Calculated properties

formula & case & method & remark & result \\
\hline
HNMe2 adsorbed on bare β-Mo2N(001) & coverage 0.69 per nm², intact & vdW-DF2 & the surface is metastable, as it has a lower form & shortest bond length between an N atom of the adsorbate and an Mo atom of the surface 2.38 Å \\
NHNH on Mo(110) & - & rev-vdW-DF2 & - & closest N(ads)–Mo(surf) contact 2.11 Å; d(N–H) in the adsorbate 1.03 Å; intra-adsorbate N–N bond length 1.47 Å \\
SiHN(CH$_{3}$)$_{2}$/Mo$_{3}$Si(110) (Si-terminated) & - & rev-vdW-DF2 & some starts fell apart, so it may be short-lived & closest N(ads)–Mo(surf) contact 2.35 Å; nearest-neighbour distance from adsorbate Si to surface Si 2.34 Å; closest Si(ads)–Mo(surf) contact 2.48 Å; d(C–N) in the adsorbate 1.48 Å; d(N–Si) in the adsorbate 1.85 Å; d(Si–H) in the adsorbate 1.51 Å \\
adsorbed N$_{2}$O on an isolated S-deficient MoS$_{2}$ monolayer, one out of every 16 upper-face S atoms being absent & 0.72 intact molecules per nm² & r2SCAN+rVV10 & at best metastable, as a reacted form is lower in r2SCAN+rVV10 & shortest bond length between an N atom of the adsorbate and an Mo atom of the surface 2.10 Å; largest adsorption-induced change in N-N bond length 0.341 Å; largest adsorption-induced change in N-O bond length -0.004 Å \\